Formula; Symmetry; Functional; Remark; Energy of mixing ΔE_mix (reference states: Ti₃Fe₂Pd and Nb₃Fe₂Pd, both in space group P4/mmm) [meV atom⁻¹]
Ti₂NbFe₂Pd; I4/mmm, no. 139; HSE06; doubtful: the cells may be in different spin or electronic states, so their differences needn't come from the stated change; 76.16
TiNb₅Fe₄Pd₂; I4/mmm, no. 139; LDA; doubtful: it includes the strain energy of another functional's geometry; -68.60